Simulation summary

compound & symmetry & system & theory & remark & result & measured \\
\hline
Ti$_{3}$Co$_{3}$Ge$_{2}$Si & P-6, no. 174 & - & DFT (PBEsol) & - & volume 13.0 Å³/atom & - \\
MnGeO3 & R3c & - & MACE-MPA-0 (machine-learned potential) & - & shear modulus (Hill average) 73.89 GPa; Young's modulus (Hill average) 190.5 GPa; Poisson's ratio (Hill average) 0.289; longitudinal speed of sound in a polycrystal 6.723 km/s; transverse speed of sound in a polycrystal 3.662 km/s; elastic Debye temperature 553.9 K & MnGeO3 (ilmenite structure, R-3): longitudinal speed of sound 6.96 km/s (polycrystal), transverse speed of sound 3.61 km/s (polycrystal); MnGeO3 (orthopyroxene (enstatite type), Pbca): Debye temperature 230 K (calorimetric, from heat capacity between 15.6 and 29 K) \\
Al2NP & P3m1 & - & DFT (LDA) & - & energy of formation -0.90 eV/atom & - \\
MgCdPb$_{2}$O$_{6}$ & R3, no. 146 & - & DFT (r2SCAN) & doubtful: it includes the strain energy of another functional's geometry & energy of formation -1.47 eV/atom & - \\
RbTe$_{2}$Se$_{6}$ & R-3m, no. 166 & pressurized to 2 GPa & DFT (PBEsol) & - & density of states within about 0.4 eV of the Fermi level 0.503 states/eV per atom & - \\
W$_{4}$S$_{7}$Se & P3m1, no. 156 & - & DFT (LDA) & - & computed smallest direct gap 1.381 eV & - \\
BAl$_{2}$Sb$_{2}$As & P3m1, no. 156 & - & PBE+D4 & - & density of states within about 0.2 eV of the Fermi level 0.095 states/eV per atom & - \\
ZnN2H4S & P21 & - & DFT (PBEsol) & - & bulk modulus 29 GPa & - \\
V2RuCoSi2 & R-3m & -1.5% biaxial strain in the (0001) plane & LAK & - & computed band gap 0.00 eV & - \\
3C-carborundum & F-43m, no. 216 & pressurized to 12 GPa & AM05 & - & enthalpy relative to the P63mc (form 1) structure 0.400 meV/atom & - \\
Mg$_{2}$SSe & R-3m, no. 166 & biaxial ε$_{∥}$ = +2.4%, (11-20) plane & DFT (LDA) & - & volume 18.9 Å³/atom & - \\
titanium nitride fluoride & F-43m, no. 216 & - & PBE+U & - & volume 10.4 Å³/atom & - \\
Pt$_{4}$S$_{4}$Te$_{3}$Se & - & 2D sheet & DFT (LDA) & doubtful & ionization energy 5.13 eV & - \\
BaMnAsBi & I4/mmm, no. 139 & - & DFT (PBE) & - & energy of formation -0.62 eV/atom & - \\
YSc$_{2}$Al$_{2}$N$_{5}$ & R3m, no. 160 & fixed YSc$_{2}$Ga$_{2}$N$_{5}$ cell & DFT (r2SCAN) & - & mean distance to the nearest neighbour 2.221 Å; mean distance from the Al site to its 6 nearest neighbours 2.167 Å & - \\
2H-gallium monophosphide & - & +0.8% axial strain in the [11-20] direction & PW91 & - & hole mass (harmonic mean over directions) 0.259 m_e & unstrained GaP (sphalerite, F-43m): hole mass 0.67 m_e \\
Ga$_{5}$P$_{3}$As$_{2}$ & R3m, no. 160 & biaxial ε$_{∥}$ = +1.2%, (0001) plane & PW91 & - & hole mass (harmonic mean over directions) 0.126 m_e & - \\
WMoS$_{4}$ & P-6m2, no. 187 & biaxial ε$_{∥}$ = +2.25%, (0001) plane & GFN1-xTB (tight binding) & doubtful: it relaxed to a cell whose proportions differ from the given one's by over 8% & energy relative to the unstrained cell 11.19 meV/atom; mean in-plane stress, positive in tension 4.441 GPa & - \\
Na$_{2}$TaNbO$_{6}$ & R3, no. 146 & biaxial ε$_{∥}$ = -1.5%, (0001) plane & DFT (PBE) & - & lattice constant a 5.460 Å; lattice constant c 13.98 Å; density 5.737 g/cm³; mean distance to the nearest neighbour 2.005 Å; shortest distance from Ta to its first shell of neighbours 1.913 Å; longest distance from Ta to its first shell of neighbours 2.091 Å & - \\
NbWCo4 & F-43m & - & SevenNet-0 (machine-learned potential) & - & bulk modulus 234 GPa & - \\
Cd$_{2}$SSe & R-3m, no. 166 & - & DFT (PBEsol) & - & volume 21.1 Å³/atom & - \\
KNbO$_{2}$S & P4mm, no. 99 & biaxial ε$_{∥}$ = +1.5%, (001) plane & DFT (PBE) & - & computed smallest direct gap 1.814 eV & - \\
Ni$_{3}$Ag$_{3}$Sn$_{2}$ & P-4m2, no. 115 & - & DFT (r2SCAN) & - & density of states within about 0.2 eV of the Fermi level 0.490 states/eV per atom & - \\
spinel cadmium indium oxide & - & - & DFT (PBE) & - & lattice constant a 9.332 Å; density 6.638 g/cm³; mean distance to the nearest neighbour 2.219 Å & a = 9.167 Å (spinel), density 6.92 g/cm³ (spinel, powder) \\